Calculated properties

Calculations on the etch step (*Si)3Si(NH2) + HF(g) → (*Si)2SiF(NH2) + *SiH (HF breaking the Si-Si back bond) on Si(111), with one H on each top Si atom (1.15 nm² cell) with transition-state theory on r2SCAN+rVV10 (remark: this method missed its lab check on barriers) yield a log10 of the rate of crossing the barrier in s⁻¹ (from the gas at 1 Torr, per free site, 25 °C) of -20.0, a log10 of the rate of crossing the barrier in s⁻¹ (from the gas at 1 Torr, per free site, 250 °C) of -10.4, a log10 of the rate of crossing the barrier in s⁻¹ (from the gas at 1 Torr, per free site, 600 °C) of -5.2, a log10 of the rate constant of crossing the barrier in s⁻¹ (from the adsorbed state, 25 °C) of -18.3, a log10 of the rate constant of crossing the barrier in s⁻¹ (from the adsorbed state, 250 °C) of -5.2 and a log10 of the rate constant of crossing the barrier in s⁻¹ (from the adsorbed state, 600 °C) of 1.9.

Calculations on the reaction BCl3(g) + H* → BCl2* + HCl(g) (exchange with a surface group; the two bonds swap partners) at a surface Ge atom on hydrogen-terminated Ge(001)-2×1 surface (surface cell area 2.56 nm²) with transition-state theory on ωB97M-V//r2SCAN+rVV10 (remark: not checked against measurements) yield a log10 of the rate of crossing the barrier in s⁻¹ (from the gas at 1 Torr, per free site, 300 °C) of -9.5, a log10 of the rate of crossing the barrier in s⁻¹ (from the gas at 1 Torr, per free site, 400 °C) of -7.7, a log10 of the rate of crossing the barrier in s⁻¹ (from the gas at 1 Torr, per free site, 500 °C) of -6.4, a log10 of the rate constant of crossing the barrier in s⁻¹ (from the adsorbed state, 300 °C) of 0.0, a log10 of the rate constant of crossing the barrier in s⁻¹ (from the adsorbed state, 400 °C) of 1.9 and a log10 of the rate constant of crossing the barrier in s⁻¹ (from the adsorbed state, 500 °C) of 3.4.

Calculations on the reaction O-Hf(MeCp)2(OMe)* + H2O → O-Hf(MeCp)(OH)(OMe)* + MeCpH (co-reactant's ligand exchange; following O-H* + Hf(MeCp)2Me(OMe) → O-Hf(MeCp)2(OMe)* + CH4; the grafted Hf is bonded to one O of the surface) on α-cristobalite SiO2(101) with 4.9 single silanols per nm² (1.63 nm² cell) with transition-state theory on r2SCAN+rVV10 (remark: this method missed its lab check on barriers; a higher saddle may lie on the way) yield a log10 of the rate of crossing the barrier in s⁻¹ (from the gas at 1 Torr, per free site, 100 °C) of -2.4, a log10 of the rate of crossing the barrier in s⁻¹ (from the gas at 1 Torr, per free site, 200 °C) of -1.4, a log10 of the rate of crossing the barrier in s⁻¹ (from the gas at 1 Torr, per free site, 300 °C) of -0.7, a log10 of the rate of crossing the barrier in s⁻¹ (from the gas at 1 Torr, per free site, 400 °C) of -0.3, a log10 of the rate constant of crossing the barrier in s⁻¹ (from the adsorbed state, 100 °C) of -0.7 and a log10 of the rate constant of crossing the barrier in s⁻¹ (from the adsorbed state, 200 °C) of 2.2.

With transition-state theory on ωB97M-V//r2SCAN+rVV10, we obtain for the reaction N-Zr(C5H5)(NMe2)2* + NH3 → N-Zr(C5H5)(NH2)(NMe2)* + HNMe2 (co-reactant's ligand exchange; following N-H* + ZrCp(NMe2)3 → N-Zr(C5H5)(NMe2)2* + HNMe2; the grafted Zr is bonded to one NH of the surface) on β-Si3N4(0001) with 6.0 NH2 and 6.0 NH per nm² (1.50 nm² cell) (remark: r2SCAN+rVV10 missed its lab check on barriers) a log10 of the rate of crossing the barrier in s⁻¹ (from the gas at 1 Torr, per free site, 100 °C) of -3.7, a log10 of the rate of crossing the barrier in s⁻¹ (from the gas at 1 Torr, per free site, 200 °C) of -2.5, a log10 of the rate of crossing the barrier in s⁻¹ (from the gas at 1 Torr, per free site, 300 °C) of -1.7, a log10 of the rate of crossing the barrier in s⁻¹ (from the gas at 1 Torr, per free site, 400 °C) of -1.1, a log10 of the rate constant of crossing the barrier in s⁻¹ (from the adsorbed state, 100 °C) of 3.7 and a log10 of the rate constant of crossing the barrier in s⁻¹ (from the adsorbed state, 200 °C) of 5.7.

With transition-state theory on rev-vdW-DF2//r2SCAN+rVV10, we obtain for the reaction GeCl4(g) → GeCl3* + Cl* (dissociative adsorption) at the two atoms of one dimer (bare Ge and bare Ge) on otherwise H-passivated Si(001)-2×1 surface (surface cell area 2.36 nm²) (remark: r2SCAN+rVV10 missed its lab check on barriers) a log10 of the rate of crossing the barrier in s⁻¹ (from the gas at 1 Torr, per free site, 400 °C) of 2.9, a log10 of the rate of crossing the barrier in s⁻¹ (from the gas at 1 Torr, per free site, 600 °C) of 2.6, a log10 of the rate of crossing the barrier in s⁻¹ (from the gas at 1 Torr, per free site, 800 °C) of 2.5, a log10 of the rate of crossing the barrier in s⁻¹ (from the gas at 1 Torr, per free site, 1000 °C) of 2.5, a log10 of the rate constant of crossing the barrier in s⁻¹ (from the adsorbed state, 400 °C) of 11.0 and a log10 of the rate constant of crossing the barrier in s⁻¹ (from the adsorbed state, 600 °C) of 11.3.

Calculations on the ligand transfer F* + Hhfac → hfac* + HF, which hands hfac to a top Hf atom (originally bonded to 5 F and 3 O) on F-terminated m-HfO2(-111) (18.3 F nm⁻²) (surface unit cell of 1.31 nm²) with transition-state theory on rev-vdW-DF2//r2SCAN+rVV10 (remark: r2SCAN+rVV10 missed its lab check on barriers; the barrier may be largely the molecule's release from another site; the starting site has a lower form; the surface is metastable, as it has a lower form) yield a log10 of the rate of crossing the barrier in s⁻¹ (from the gas at 1 Torr, per free site, 150 °C) of -9.0, a log10 of the rate of crossing the barrier in s⁻¹ (from the gas at 1 Torr, per free site, 250 °C) of -7.5, a log10 of the rate of crossing the barrier in s⁻¹ (from the gas at 1 Torr, per free site, 350 °C) of -6.5, a log10 of the rate constant of crossing the barrier in s⁻¹ (from the adsorbed state, 150 °C) of -0.8, a log10 of the rate constant of crossing the barrier in s⁻¹ (from the adsorbed state, 250 °C) of 1.8 and a log10 of the rate constant of crossing the barrier in s⁻¹ (from the adsorbed state, 350 °C) of 3.5.

Calculations on the reaction GeH4(g) + Cl* → H* + GeH3Cl(g) (exchange with a surface group; the two bonds swap partners) at a surface Si atom on Cl-terminated Si0.75Ge0.25(001)-(2×1) at the in-plane lattice parameter of Si (−1.0% strain) (surface cell area 2.36 nm²) with transition-state theory on RPBE//r2SCAN+rVV10 (remark: not checked against measurements; one random arrangement of the alloy) yield a log10 of the rate of crossing the barrier in s⁻¹ (from the gas at 1 Torr, per free site, 400 °C) of -13.6, a log10 of the rate of crossing the barrier in s⁻¹ (from the gas at 1 Torr, per free site, 600 °C) of -9.7, a log10 of the rate of crossing the barrier in s⁻¹ (from the gas at 1 Torr, per free site, 800 °C) of -7.3 and a log10 of the rate of crossing the barrier in s⁻¹ (from the gas at 1 Torr, per free site, 1000 °C) of -5.5.

With transition-state theory on rev-vdW-DF2//r2SCAN+rVV10, we obtain for the etch step (*C)3SiH + HCl(g) → (*C)2SiHCl + *CH (HCl breaking the Si-C back bond) on H/4H-SiC(0001) at a coverage of one H on every surface Si site (0.98 nm² supercell) (remark: r2SCAN+rVV10 missed its lab check on barriers; on the hexagonally stacked one of this polytype's two terraces) a log10 of the rate of crossing the barrier in s⁻¹ (from the gas at 1 Torr, per free site, 25 °C) of -38.5, a log10 of the rate of crossing the barrier in s⁻¹ (from the gas at 1 Torr, per free site, 250 °C) of -20.8, a log10 of the rate of crossing the barrier in s⁻¹ (from the gas at 1 Torr, per free site, 600 °C) of -11.3 and a log10 of the rate constant of crossing the barrier in s⁻¹ (from the adsorbed state, 25 °C) of -32.4.